Task: estimate the LAK on r²SCAN geometries result for the F-43m InAs host with zinc incorporated at 1.56% of the indium lattice positions (2.8×10²⁰ cm⁻³) (periodic array of neutral dopants, at the undoped r2SCAN+rVV10 lattice, no spin-orbit coupling) (remark: not checked against measurements).
Answer: VBM shift upon doping, with host-core alignment 0.035 eV, unfolded spectral weight of the valence band maximum 98 %, zinc character of the valence band edge 0.9 %, ΔE$_{CBM}$ (doped minus undoped, host cores aligned) 0.026 eV, fraction of spectral weight preserved at the conduction band edge 100 % and Zn character of the CBM 0.6 %

Q: What does LAK on r²SCAN geometries give for 1.3×10²¹ cm⁻³ Sn-doped SiC (polytype 4H, P63mc, Si-site dopant fraction 2.78%) (periodic array of neutral dopants, site beside 4 C (hexagonal), at the undoped r2SCAN lattice, site symmetry 3m, no spin-orbit coupling) (remark: not checked against measurements; another form is close in energy, and other methods may prefer it)?
A: The VBM shift upon doping, with host-core alignment is 0.040 eV, the unfolded spectral weight of the valence band maximum is 91 %, the tin character of the valence band edge is 4.1 %, the ΔE$_{CBM}$ (doped minus undoped, host cores aligned) is 0.010 eV, the fraction of spectral weight preserved at the conduction band edge is 98 % and the Sn character of the CBM is 2.3 %.

Q: What does HSE06 on r²SCAN geometries give for β-Ga$_2$O$_3$:F (C2/m, [F] = 9.5×10²⁰ cm⁻³, on 1.67% of O sites) (periodic array of neutral dopants, site beside 3 Ga (1 of them tetrahedral), at the undoped r2SCAN lattice, site symmetry m, no spin-orbit coupling) (remark: not checked against measurements; another form is close in energy, and other methods may prefer it)?
A: The VBM shift upon doping, with host-core alignment is -0.026 eV, the unfolded spectral weight of the valence band maximum is 95 %, the fluorine character of the valence band edge is 0.1 %, the ΔE$_{CBM}$ (doped minus undoped, host cores aligned) is -0.181 eV, the fraction of spectral weight preserved at the conduction band edge is 99 % and the F character of the CBM is 0.5 %.

Task: estimate the LAK on r²SCAN geometries result for zinc-blende SiC (3C, F-43m) containing 7.6×10²⁰ Ga atoms/cm³ in place of 1.56% of the C atoms (periodic array of neutral dopants, at the undoped r2SCAN lattice, no spin-orbit coupling) (remark: not checked against measurements).
Answer: VBM shift upon doping, with host-core alignment -0.116 eV, unfolded spectral weight of the valence band maximum 83 %, gallium character of the valence band edge 1.0 %, VB edge exchange splitting (minority spin minus majority spin) 0.013 eV, ΔE$_{CBM}$ (doped minus undoped, host cores aligned) 0.002 eV and fraction of spectral weight preserved at the conduction band edge 98 %

Q: What does HSE06 on r²SCAN geometries give for In2O3 (Ia-3) with Hf on 3.12% of the In sites (9.5×10²⁰ cm⁻³) (periodic array of neutral dopants, site beside 6 O, at the undoped r2SCAN lattice, site symmetry 2, no spin-orbit coupling) (remark: not checked against measurements; another form is close in energy, and other methods may prefer it)?
A: The VBM shift upon doping, with host-core alignment is -0.049 eV, the unfolded spectral weight of the valence band maximum is 94 %, the hafnium character of the valence band edge is 0.0 %, the ΔE$_{CBM}$ (doped minus undoped, host cores aligned) is -0.056 eV, the fraction of spectral weight preserved at the conduction band edge is 99 % and the Hf character of the CBM is 0.8 %.

Q: What does HSE06 on r²SCAN geometries give for the F-43m InAs host with selenium incorporated at 3.7% of the arsenic lattice positions (6.6×10²⁰ cm⁻³) (periodic array of neutral dopants, at the undoped r2SCAN+rVV10 lattice, no spin-orbit coupling) (remark: not checked against measurements)?
A: The VBM shift upon doping, with host-core alignment is -0.070 eV, the unfolded spectral weight of the valence band maximum is 98 %, the selenium character of the valence band edge is 1.4 %, the ΔE$_{CBM}$ (doped minus undoped, host cores aligned) is -0.121 eV, the fraction of spectral weight preserved at the conduction band edge is 98 % and the Se character of the CBM is 1.8 %.

Q: What does DFT-r2SCAN give for ZnO (P63mc) with Ca on 2.78% of the Zn sites (1.2×10²¹ cm⁻³) (periodic array of neutral dopants, at the undoped r2SCAN lattice, no spin-orbit coupling) (remark: not checked against measurements)?
A: The VBM shift upon doping, with host-core alignment is -0.006 eV, the unfolded spectral weight of the valence band maximum is 96 %, the calcium character of the valence band edge is 0.2 %, the ΔE$_{CBM}$ (doped minus undoped, host cores aligned) is 0.081 eV, the fraction of spectral weight preserved at the conduction band edge is 96 % and the Ca character of the CBM is 0.6 %.

Task: estimate the HSE06 on r²SCAN geometries result for zinc-blende SiC (3C, F-43m) containing 7.6×10²⁰ Te atoms/cm³ in place of 1.56% of the C atoms (periodic array of neutral dopants, at the undoped r2SCAN lattice, no spin-orbit coupling) (remark: not checked against measurements).
Answer: VBM shift upon doping, with host-core alignment 0.028 eV, unfolded spectral weight of the valence band maximum 91 %, tellurium character of the valence band edge 7.7 %, ΔE$_{CBM}$ (doped minus undoped, host cores aligned) -0.177 eV, fraction of spectral weight preserved at the conduction band edge 97 % and Te character of the CBM 2.5 %

Q: What does HSE06 on r²SCAN geometries give for F-43m GaAs with [Zn_Ga] = 1.4×10²¹ cm⁻³ (6.25% of Ga sites) (periodic array of neutral dopants, at the undoped r2SCAN lattice, no spin-orbit coupling) (remark: not checked against measurements)?
A: The VBM shift upon doping, with host-core alignment is 0.134 eV, the unfolded spectral weight of the valence band maximum is 98 %, the zinc character of the valence band edge is 2.6 %, the ΔE$_{CBM}$ (doped minus undoped, host cores aligned) is 0.114 eV, the fraction of spectral weight preserved at the conduction band edge is 97 % and the Zn character of the CBM is 1.6 %.

Q: What does TASK on r²SCAN geometries give for the F-43m SiGe host with lead incorporated at 3.12% of the silicon lattice positions (7.3×10²⁰ cm⁻³) (ordered alloy, periodic array of neutral dopants, at the undoped r2SCAN lattice, no spin-orbit coupling) (remark: not checked against measurements)?
A: The VBM shift upon doping, with host-core alignment is 0.063 eV, the unfolded spectral weight of the valence band maximum is 96 %, the lead character of the valence band edge is 3.8 %, the ΔE$_{CBM}$ (doped minus undoped, host cores aligned) is -0.015 eV, the fraction of spectral weight preserved at the conduction band edge is 88 % and the Pb character of the CBM is 2.0 %.

Task: estimate the r²SCAN on r²SCAN+rVV10 geometries result for 2H-MoS$_2$ (P63/mmc) containing 2.3×10²¹ cm⁻³ substitutional Nb_Mo defects (12.5% of Mo sites) (bulk layered crystal, periodic array of neutral dopants, at the undoped r2SCAN+rVV10 lattice, no spin-orbit coupling) (remark: not checked against measurements).
Answer: VBM shift upon doping, with host-core alignment 0.229 eV, unfolded spectral weight of the valence band maximum 92 %, niobium character of the valence band edge 9.5 %, ΔE$_{CBM}$ (doped minus undoped, host cores aligned) 0.099 eV, fraction of spectral weight preserved at the conduction band edge 91 % and Nb character of the CBM 1.6 %

Task: estimate the TASK on r²SCAN geometries result for SnO2 (P42/mnm) with Ce on 3.12% of the Sn sites (8.6×10²⁰ cm⁻³) (periodic array of neutral dopants, at the undoped r2SCAN lattice, no spin-orbit coupling) (remark: not checked against measurements).
Answer: VBM shift upon doping, with host-core alignment -0.010 eV, unfolded spectral weight of the valence band maximum 99 %, cerium character of the valence band edge 0.0 %, ΔE$_{CBM}$ (doped minus undoped, host cores aligned) 0.183 eV, fraction of spectral weight preserved at the conduction band edge 93 % and Ce character of the CBM 0.2 %

Q: What does TASK on r²SCAN geometries give for rhombohedral (R3m) InGaZnO$_4$ in which 6.25% of the Ga is replaced by Ge ([Ge] = 7.7×10²⁰ cm⁻³) (crystal with Ga and Zn in separate layers, periodic array of neutral dopants, at the undoped r2SCAN lattice, no spin-orbit coupling) (remark: not checked against measurements)?
A: The VBM shift upon doping, with host-core alignment is -0.034 eV, the unfolded spectral weight of the valence band maximum is 97 %, the germanium character of the valence band edge is 0.0 %, the ΔE$_{CBM}$ (doped minus undoped, host cores aligned) is -0.120 eV, the fraction of spectral weight preserved at the conduction band edge is 99 % and the Ge character of the CBM is 2.5 %.

Q: What does TASK on r²SCAN geometries give for the P63mc phase of ZnO incorporating 1.2×10²¹ Si atoms per cm³ in place of 2.78% of its Zn atoms (periodic array of neutral dopants, at the undoped r2SCAN lattice, no spin-orbit coupling) (remark: not checked against measurements)?
A: The VBM shift upon doping, with host-core alignment is -0.008 eV, the unfolded spectral weight of the valence band maximum is 81 %, the silicon character of the valence band edge is 0.0 %, the ΔE$_{CBM}$ (doped minus undoped, host cores aligned) is -0.191 eV, the fraction of spectral weight preserved at the conduction band edge is 98 % and the Si character of the CBM is 1.0 %.

Task: estimate the HSE06 on r²SCAN geometries result for Si (Fd-3m) substitutionally doped with 1.5×10²¹ cm⁻³ As (3.12 at.%) (periodic array of neutral dopants, at the undoped r2SCAN lattice, no spin-orbit coupling) (remark: not checked against measurements).
Answer: VBM shift upon doping, with host-core alignment -0.099 eV, unfolded spectral weight of the valence band maximum 98 %, arsenic character of the valence band edge 3.1 %, ΔE$_{CBM}$ (doped minus undoped, host cores aligned) -0.146 eV, fraction of spectral weight preserved at the conduction band edge 94 % and As character of the CBM 6.9 %

Task: estimate the LAK on r²SCAN geometries result for zinc-blende SiC (3C, F-43m) containing 4.5×10²⁰ Bi atoms/cm³ in place of 0.926% of the Si atoms (periodic array of neutral dopants, at the undoped r2SCAN lattice, no spin-orbit coupling) (remark: not checked against measurements).
Answer: VBM shift upon doping, with host-core alignment -0.018 eV, unfolded spectral weight of the valence band maximum 99 %, bismuth character of the valence band edge 0.3 %, ΔE$_{CBM}$ (doped minus undoped, host cores aligned) -0.029 eV, fraction of spectral weight preserved at the conduction band edge 99 % and Bi character of the CBM 1.9 %

Q: What does DFT-r2SCAN give for In2O3 (Ia-3) with Al on 1.56% of the In sites (4.8×10²⁰ cm⁻³) (periodic array of neutral dopants, site beside 6 O, at the undoped r2SCAN lattice, site symmetry -3, no spin-orbit coupling) (remark: not checked against measurements; another form is close in energy, and other methods may prefer it)?
A: The VBM shift upon doping, with host-core alignment is 0.010 eV, the unfolded spectral weight of the valence band maximum is 97 %, the aluminum character of the valence band edge is 0.0 %, the ΔE$_{CBM}$ (doped minus undoped, host cores aligned) is 0.011 eV, the fraction of spectral weight preserved at the conduction band edge is 100 % and the Al character of the CBM is 0.4 %.

Q: What does LAK on r²SCAN geometries give for Si3Ge (P-4m2) with Sn on 3.12% of the Ge sites (3.8×10²⁰ cm⁻³) (ordered alloy, periodic array of neutral dopants, at the undoped r2SCAN lattice, no spin-orbit coupling) (remark: not checked against measurements)?
A: The VBM shift upon doping, with host-core alignment is 0.018 eV, the unfolded spectral weight of the valence band maximum is 99 %, the tin character of the valence band edge is 2.3 %, the ΔE$_{CBM}$ (doped minus undoped, host cores aligned) is -0.004 eV, the fraction of spectral weight preserved at the conduction band edge is 99 % and the Sn character of the CBM is 1.3 %.

Task: estimate the LAK on r²SCAN geometries result for zinc-blende SiC (3C, F-43m) containing 4.5×10²⁰ Al atoms/cm³ in place of 0.926% of the C atoms (periodic array of neutral dopants, at the undoped r2SCAN lattice, no spin-orbit coupling) (remark: not checked against measurements).
Answer: VBM shift upon doping, with host-core alignment -0.068 eV, unfolded spectral weight of the valence band maximum 88 %, aluminum character of the valence band edge 0.4 %, VB edge exchange splitting (minority spin minus majority spin) 0.008 eV, ΔE$_{CBM}$ (doped minus undoped, host cores aligned) -0.002 eV and fraction of spectral weight preserved at the conduction band edge 98 %

Q: What does LAK on r²SCAN geometries give for F-43m GaAs with [S_As] = 1.4×10²¹ cm⁻³ (6.25% of As sites) (periodic array of neutral dopants, at the undoped r2SCAN lattice, no spin-orbit coupling) (remark: not checked against measurements)?
A: The VBM shift upon doping, with host-core alignment is -0.149 eV, the unfolded spectral weight of the valence band maximum is 95 %, the sulfur character of the valence band edge is 2.4 %, the ΔE$_{CBM}$ (doped minus undoped, host cores aligned) is -0.274 eV, the fraction of spectral weight preserved at the conduction band edge is 91 % and the S character of the CBM is 4.5 %.

Task: estimate the HSE06 on r²SCAN geometries result for Ge (Fd-3m) substitutionally doped with 1.4×10²¹ cm⁻³ Tl (3.12 at.%) (periodic array of neutral dopants, at the undoped r2SCAN lattice, no spin-orbit coupling, conduction band edge taken at L) (remark: not checked against measurements).
Answer: VBM shift upon doping, with host-core alignment 0.270 eV, unfolded spectral weight of the valence band maximum 89 %, thallium character of the valence band edge 6.3 %, ΔE$_{CBM}$ (doped minus undoped, host cores aligned) 0.088 eV, fraction of spectral weight preserved at the conduction band edge 93 % and Tl character of the CBM 2.0 %

Q: What does LAK on r²SCAN geometries give for GaN (space group P63mc) with 1.39% Se occupancy of the N sites (6.1×10²⁰ Se atoms per cm³) (periodic array of neutral dopants, at the undoped r2SCAN lattice, no spin-orbit coupling) (remark: not checked against measurements)?
A: The VBM shift upon doping, with host-core alignment is -0.010 eV, the unfolded spectral weight of the valence band maximum is 99 %, the selenium character of the valence band edge is 0.8 %, the ΔE$_{CBM}$ (doped minus undoped, host cores aligned) is -0.014 eV, the fraction of spectral weight preserved at the conduction band edge is 98 % and the Se character of the CBM is 0.4 %.

Task: estimate the LAK on r²SCAN geometries result for the F-43m SiGe host with tin incorporated at 3.7% of the germanium lattice positions (8.7×10²⁰ cm⁻³) (ordered alloy, periodic array of neutral dopants, at the undoped r2SCAN lattice, no spin-orbit coupling) (remark: not checked against measurements).
Answer: VBM shift upon doping, with host-core alignment 0.040 eV, unfolded spectral weight of the valence band maximum 98 %, tin character of the valence band edge 4.6 %, ΔE$_{CBM}$ (doped minus undoped, host cores aligned) 0.005 eV, fraction of spectral weight preserved at the conduction band edge 99 % and Sn character of the CBM 2.2 %

Q: What does TASK on r²SCAN geometries give for the P63mc phase of GaN incorporating 2.7×10²¹ Mg atoms per cm³ in place of 6.25% of its Ga atoms (periodic array of neutral dopants, at the undoped r2SCAN lattice, no spin-orbit coupling) (remark: not checked against measurements)?
A: The VBM shift upon doping, with host-core alignment is 0.100 eV, the unfolded spectral weight of the valence band maximum is 81 %, the magnesium character of the valence band edge is 1.0 %, the VB edge exchange splitting (minority spin minus majority spin) is 0.155 eV, the ΔE$_{CBM}$ (doped minus undoped, host cores aligned) is 0.194 eV and the fraction of spectral weight preserved at the conduction band edge is 97 %.